Simulation summary

thermal atomic layer deposition of Ti$_5$Si$_3$ from Ti(CH$_3$)Cl$_3$ followed by SiH$_3$N(CH$_3$)$_2$ on the mixed Si/Ti-terminated Ti$_5$Si$_3$(0001) surface (doses: 10 Pa for 2 s then 100 Pa for 10 s, with 5 s purges) was studied in a mean-field microkinetic model on optB88-vdW//rev-vdW-DF2 (worse than guessing on published processes) (remark: this model missed its lab check; growth from the precursor alone may be false; the model has no sink for the precursor's carbon, so any that stays limits growth; saturation is unsure, as dense layers rebuild the surface; no growth of Ti5Si3, with solid TiC favoured; that may be false, as this functional puts deposition too far uphill), where its net growth per cycle of silicon at a deposition temperature of 100 °C equals 0.00 atoms/nm² and its net growth per cycle of titanium at a deposition temperature of 100 °C equals 0.00 atoms/nm².
thermal ALD of TiSi2 on Si/Ti-terminated C54-TiSi2(131) (axes a < b < c) from TiCpCl3, then SiH2Cl2 (doses: 10 Pa for 2 s then 100 Pa for 10 s, with 5 s purges) was studied in a mean-field microkinetic model on rev-vdW-DF2 (worse than guessing on published processes) (remark: this model missed its lab check; the model has no sink for the precursor's carbon, so any that stays limits growth; some by-products' volatility is assumed; saturation is unsure, as dense layers rebuild the surface; no growth of TiSi2; that may be false, as this functional puts deposition too far uphill), where its net growth per cycle of silicon at a deposition temperature of 100 °C equals 0.00 atoms/nm² and its net growth per cycle of titanium at a deposition temperature of 100 °C equals 0.00 atoms/nm².
Within a mean-field microkinetic model on RPBE//rev-vdW-DF2 (worse than guessing on published processes), thermal ALD of ZrSi2 on Si-terminated ZrSi2(021) (axes c < a < b) from ZrCp2Cl2, then Si3H8 (doses: 10 Pa for 2 s then 100 Pa for 10 s, with 5 s purges) (remark: this model missed its lab check; the model has no sink for the precursor's carbon, so any that stays limits growth; no growth of ZrSi2; that may be false, as this functional puts deposition too far uphill) is found to have a net growth per cycle of silicon at a deposition temperature of 100 °C of 0.00 atoms/nm², a net growth per cycle of zirconium at a deposition temperature of 100 °C of 0.00 atoms/nm², a net growth per cycle of silicon at a deposition temperature of 200 °C of 0.00 atoms/nm², a net growth per cycle of zirconium at a deposition temperature of 200 °C of 0.00 atoms/nm², a net growth per cycle of silicon at a deposition temperature of 300 °C of 0.00 atoms/nm² and a net growth per cycle of zirconium at a deposition temperature of 300 °C of 0.00 atoms/nm².